Simulation summary

CH on Mo(111), 1.2 nm² surface supercell by rev-vdW-DF2 (remark: at best metastable in rev-vdW-DF2; lies above a mixture of thinner and denser layers in rev-vdW-DF2) -> work function at a coverage of 6.7 per nm² 3.86 eV, average QTAIM (Bader) charge per adsorbate at 6.7 nm⁻² -1.01 e